DFT results

HISS gives La-site Cu (Cu_{La}) in hexagonal lanthanum oxide (P-3m1, No. 164) (net spin 1 μB at charge +1 and 0 μB at charge 0) (remark: it has rearranged away from the named sites; the same atoms are lower as another defect) a ΔQ (+1/0) of 3.73 amu^½ Å and a max. atomic displacement, +1/0 of 0.21 Å.
PBEsol on HSE06 geometries gives an interstitial Fe atom adjacent to Au on a lattice site (Fe_{i}–Au_{Si}) in silicon (Si) (charge 0, spin 3/2, about Cs symmetry, nucleus: Si with 3 Si at 2.34 to 2.39 Å, 1 Au at 2.47 Å and 1 Fe at 2.57 Å, 2.57 Å from the atom with the most spin, mean of 2 alike) (remark: another electronic state than HSE06's; not a gapped ground state in this method) a spin density integrated over the atom's Voronoi cell of 0.030 electrons.
ωB97M-V/SMD//B3LYP-D4 predicts that the breaking of the Si-P bond of Si(OH)3-PH2 by H2O in water, with Si(OH)3-PH2 as a cluster model of P-doped silicon (3 further explicit waters, in pure water, associative path) (remark: this method missed its lab check) has a ΔG(separated reactants → reactant complex) at 25 °C of 12.6 kJ/mol, a Gibbs energy of activation Δ‡G for TS1 measured from the isolated reactants (formation of the Si-O bond, 25 °C) of 53.9 kJ/mol, a Gibbs free energy of the first intermediate (adduct) relative to the separated reactants at 25 °C of 50.8 kJ/mol, a Gibbs energy of the Si–P cleavage/H-transfer transition state TS2 at 25 °C relative to the reactants at infinite separation of 86.9 kJ/mol, a relative free energy of the bond-cleaved second intermediate bearing a new group on its center (25 °C, sum of isolated reactants set to zero) of 59.7 kJ/mol and a Gibbs free energy of TS3 (H transfer) relative to the separated reactants at 25 °C of 68.5 kJ/mol.
HSE06 on r2SCAN geometries predicts that a Zn atom (bonded to 5 O; 3.50 Å from the defect) at interstitial H (charge -1; as H on metal; nearest metals Ga at 1.7 Å, Zn at 1.8 Å, Ga at 2.2 Å, Zn at 3.0 Å and Ga at 3.1 Å) in amorphous Ga-Zn oxide (Ga:Zn = 2:1) (remark: such values missed their lab check; a learned potential made the glass; usually not the lowest form at this charge) has a ⁶⁷Zn NMR quadrupolar coupling parameter C_Q of 23.2 MHz.
r²SCAN gives vacancy-assisted Mg migration in cubic Mo3Al (Pm-3n, No. 223) (on Mo's site, paired with a vacancy of Mo) (remark: not checked against measurements) a vacancy–solute binding energy, positive for attraction of 1.07 eV.
transition-state theory on rev-vdW-DF2//r2SCAN+rVV10 predicts that the reaction N-H* + LaCp3 → N-La(C5H5)2* + CpH (first ligand exchange) on β-Si3N4(0001) with 6.0 NH2 and 6.0 NH per nm² (1.50 nm² cell) (remark: r2SCAN+rVV10 missed its lab check on barriers; the products lie above the transition state) has a log10 of the first-order rate constant in s⁻¹ for barrier crossing from the adsorbed state at 100 °C of -5.1, a log10 of the first-order rate constant in s⁻¹ for barrier crossing from the adsorbed state at 200 °C of -1.1, a log10 of the first-order rate constant in s⁻¹ for barrier crossing from the adsorbed state at 300 °C of 1.5 and a log10 of the first-order rate constant in s⁻¹ for barrier crossing from the adsorbed state at 400 °C of 3.3.
r2SCAN molecular dynamics gives the recoil ejection of ZnCl from the surface of rearranged amorphous InGaZnO4 with OH, then modified by adding 5.2 HCl per nm² (kick along the outward normal to the group ZnCl as a whole, which has 1 Zn-O and 2 Zn-Cl bonds to the surface and whose Zn lies 1.47 Å below the highest atom, 1.16 nm² cell at 0 K, one trajectory after a recoil of 4.243 eV) (remark: a learned potential made the glass) an ejection angle from the surface normal as the ZnCl2 clears the surface of 45 degrees, a lateral kinetic energy of ZnCl2 as it clears the surface of 0.31 eV, a rovibrational kinetic energy of ZnCl2 as it clears the surface of 0.40 eV, a slab KE as the ZnCl2 fragment clears the surface of 0.67 eV and a greatest atomic displacement in the substrate at the instant the recoiling ZnCl2 escapes of 0.63 Å.
LAK on r2SCAN geometries predicts that an O atom (bonded to 1 In, 1 Ga and 2 Zn; 2.84 Å from the defect) at an O vacancy holding one H (charge +1; as H on metal; the missing O was bonded to 3 In and 1 Zn; nearest metals In at 2.0 Å, Zn at 2.0 Å, In at 2.3 Å, In at 2.4 Å and Ga at 3.2 Å) in amorphous In-Ga-Zn oxide (In:Ga:Zn = 2:1:1) (remark: such values missed their lab check; a learned potential made the glass) has a C_Q (e²qQ/h) of ¹⁷O of 3.93 MHz.
HSE06 on r2SCAN geometries predicts that a Ga atom (bonded to 4 O; 3.73 Å from the defect) at an O vacancy (charge 0; the missing O was bonded to 4 In; nearest metals In at 1.8 Å, In at 2.1 Å, In at 2.3 Å, In at 2.7 Å and Ga at 3.7 Å) in amorphous In-Ga oxide (In:Ga = 2:1) (remark: such values missed their lab check; a learned potential made the glass; the sign means little, as η is near 1) has a nuclear quadrupole coupling constant C_Q of ⁷¹Ga of 10.2 MHz.
r2SCAN ΔSCF predicts that an O atom (bonded to 3 Hf at 2.04 to 2.13 Å; 2.6 Å from the defect's centre; 3.8 Å into the monoclinic HfO2(010) from the electrode's outer plane) at interstitial H (1.6 Å into the monoclinic HfO2(010) from the electrode's outer plane) in a stack of monoclinic HfO2(010) sandwiched between Mo(110) electrodes with 5.6 additional O atoms/nm² (remark: atoms' shifts narrowly missed their lab check; one small model of the interface; the oxide's binding energies are probably too high) has an O 1s XPS peak position in binding energy (EF = 0, calibrated to one measured peak) of 530.65 eV.
HSE06 ΔSCF predicts that a Hf atom (bonded to 6 O at 1.99 to 2.23 Å; 4.7 Å from the defect's centre; 1.6 Å into the amorphous HfO2 from the interface) at an O vacancy with added H (charge +3; 1.2 Å into the amorphous HfO2 from the interface) in a stack of amorphous HfO2 on amorphous Al2O3 (remark: atoms' shifts narrowly missed their lab check; one small model of the interface; includes a wider rearrangement of the stack; atoms move off their sites; the passivant doesn't stay bonded at the defect; the frozen core made Hf's shifts 21% too large in test molecules) has a Hf 4f BE shift (reference: mean peak position inside the amorphous HfO2, defect absent) of 0.36 eV.
ωB97M-V/C-PCM//B3LYP-D4 gives silicon oxidation by aqueous H2O2 in the cluster approximation (Si-Si bond of Si(SiH3)F2-SiH3) (no further explicit waters, etchant at 1 mol/L, one-step oxidation) (remark: this method missed its lab check; the change with temperature is unreliable; a closed shell was kept, though an open one is lower; probably too high, as this functional overestimates saddles with a long O-O bond) a log10 of the Eyring rate constant per bond (s⁻¹) at 80 °C and 1 M etchant of -8.7.
r²SCAN predicts that Mn_Si substitution at the coincidence-site-lattice interface between tetragonal MoSi2(110) and β-Si3N4(0001) (one solute atom per 0.53 nm², matched at 3:1 surface cells, rotated by 29.9°, Si3N4 strained by 3.1% and 2.8%) (remark: this method missed its lab check; an idealized interface, with no sites tried inside the Si3N4; the fracture surfaces are metastable) has a ΔW_sep per solute atom (Rice-Wang), solute on the MoSi2 fracture surface, negative for embrittlement of -0.21 eV and a change in ideal work of separation per unit area on solute segregation, solute remaining on the MoSi2 surface of -0.06 J/m2.
RPBE//r2SCAN+rVV10 predicts that the etch step HCl(g) → Cl (on 1 Zr) + H (on 1 O) (HCl splitting its H-Cl bond, starting over Zr and O) on hydroxylated monoclinic ZrO2(001), with 7.5 bridging OH per nm² (1.07 nm² cell) (remark: not checked against measurements) has an energy of reaction (infinitely separated reactants to product) of -0.64 eV.
HSE06 on r2SCAN+rVV10 geometries predicts that non-polar orthorhombic (Pbcn) Hf0.5Zr0.5O2 with Al on 6.25% of the cation sites and Cl on 3.12% of the anion sites (stress-free, one quasi-random Hf15Zr15Al2O62Cl2 cell) (remark: not checked against measurements) has an energy above the polar orthorhombic phase (Pca2_1) of -6.0 meV per formula unit.
PBEsol on r2SCAN+rVV10 geometries predicts that a free-standing (110) film of 6 cation layers cut from rutile (P42/mnm) SnO2 (2×1 cell, bare, doped with 2 Al for Sn and 1 O vacancy per 43 Å² cell, dopants in the middle layers) (remark: not checked against measurements) has a solution energy (taking up corundum and giving off rutile SnO2) of 0.969 eV per Al and a magnitude of the change in the vacuum-level step ΔE_vac due to doping of 0.08 eV.